Formula; Symmetry; System; Method; Remark; ΔEf [eV atom⁻¹]
AgAuNi2In8; P422; -; PET-OMat-S (machine-learned potential); -; -0.07
In2Al2As2SbP; P1, no. 1; ordering with P1 symmetry, 67% of pairs unlike; DFT (PBEsol); doubtful: it includes the strain energy of another functional's geometry; -0.25
SnSeTe; -; freestanding sheet; DFT (PBE); -; 0.02
ordered InP0.375As0.625; R3m, no. 160; -; PET-MAD-S 1.6+D3(BJ) (machine-learned potential); -; -0.36